Compound; Case; Functional; Remark; Result
CH₃CH₂CH₂(ads) → CH₃CHCH₂(ads) + H(ads) on CoSi(100) with mixed Co/Si termination; -; optB88-vdW//rev-vdW-DF2; not checked against measurements; energy change of the surface reaction, each species adsorbed on its own 0.14 eV
otherwise H-covered Si(111); reaction SnH4(g) → SnH3* + H* (dissociative adsorption) at two neighbouring top atoms (bare Si and bare Si), 1.15 nm² cell; HSE06-D3(BJ)//r²SCAN+rVV10; not checked against measurements; product energy referenced to the separated reactants -2.98 eV
CCHNC* dissociation into CHC* and CN* on Ni(111); -; optB88-vdW//rev-vdW-DF2; not checked against measurements; energy change of the surface reaction, each species adsorbed on its own 0.02 eV
bare Mo(110); reaction SiPh(OMe)3 → SiPh(OMe)2* + OMe* (SiPh(OMe)3 = trimethoxy(phenyl)silane), 1.12 nm² cell; r²SCAN+rVV10; not checked against measurements; reaction energy from the separated reactants to the adsorbed products, with the surface annealed -5.04 eV
amorphous Al2O3 with 7.2 OH per nm²; "reaction O-H* + AlMe2(OiPr) → O-AlMe2* + iPrOH (AlMe2(OiPr) = isopropoxodimethylaluminium) at a full inhibitor layer of (dimethylamino)trimethylsilane (bound by SiMe3(NMe2) + H* → SiC3H9* + C2H7N; 2.7 per nm²), 1.11 nm² cell"; r²SCAN+rVV10; "not checked against measurements; one patch of a glass that a learned potential made; the slab has a lower form"; "reaction energy before product desorption, relative to the separated reactants -1.32 eV; reaction energy between isolated reactants and isolated products -0.29 eV"
methylated amorphous SiO₂ with 2.8 Si-CH₃/nm² and 1.4 OH/nm² (model of SiOCH); "reaction O-[C3H9Si]* + Ru(EtCp)(NC4H4) → O-Ru(NC4H4)* + [C3H9Si]EtCp (Ru(EtCp)(NC4H4) = (ethylcyclopentadienyl)(pyrrolyl)ruthenium) at a full inhibitor layer of (dimethylamino)trimethylsilane (bound by SiMe3(NMe2) + H* → SiC3H9* + C2H7N; 0.7 per nm²), 1.45 nm² supercell"; HSE06-D3(BJ)//r²SCAN+rVV10; "not checked against measurements; one patch of a glass that a learned potential made; the slab may have a lower form"; "reaction energy before product desorption, relative to the separated reactants 2.32 eV; reaction energy between isolated reactants and isolated products 3.74 eV"
SiCl₂I* → SiClI* + Cl* on the Si/Ti-terminated C54-TiSi₂(131) surface (lattice parameters a < b < c); -; RPBE//rev-vdW-DF2; not checked against measurements; energy change of the surface reaction, each species adsorbed on its own -1.16 eV
amorphous HfO₂ surface bearing 6.7 OH groups per nm²; reaction O-H* + PCl3 → O-PCl2* + HCl, 1.19 nm² supercell; rev-vdW-DF2//r²SCAN+rVV10; "not checked against measurements; one patch of a glass that a learned potential made; other bonds change too"; reaction energy between isolated reactants and isolated products -0.28 eV
the reaction Ir(cod)(Cp)* → Ir(cod)* + (Cp)* on Ir(111); cod: 1,5-cyclooctadiene; RPBE//rev-vdW-DF2; this method puts whole depositions too far uphill; energy change of the surface reaction, each species adsorbed on its own -2.21 eV
the reaction Rh(CH2CHCH2)2* + O* → Rh(CH2CHCH2)* + CH2CH(CH2)O* on Rh(211); -; r²SCAN+rVV10//rev-vdW-DF2; "this method puts whole depositions too far uphill; the slab's lower magnetic state isn't used"; energy change of the surface reaction, each species adsorbed on its own 0.85 eV
fluorosilicate glass (SiOF) with 7% F (modelled as Si36F8O68); reaction Si-F + NH3 → Si-NH2 + HF of one molecule with one Si-F bond, at one 1.58 Å bond picked as typical, with the attacked Si bonded to F at 1.58, O at 1.60, O at 1.61 and O at 1.61 Å, and the leaving F to 1 Si; rev-vdW-DF2 on r²SCAN+rVV10 geometries; "the same calculation in r2SCAN+rVV10 missed its lab check on reaction energies; the glass is a bond-switching model"; energy of reaction (referenced to the free gas and pristine glass, with the byproduct desorbed to the gas phase, negative when favorable) 0.71 eV
dissociation of adsorbed AlClI₂ into AlI₂* and Cl* on Al-terminated Al₃Ta(110); -; r²SCAN+rVV10//rev-vdW-DF2; this method puts whole depositions too far uphill; energy change of the surface reaction, each species adsorbed on its own 0.46 eV